{"formula": "ThNi2Si2", "sg": "I4/mmm", "xc": "r2SCAN meta-GGA", "calculated VBM–CBM gap [eV]": 0.00}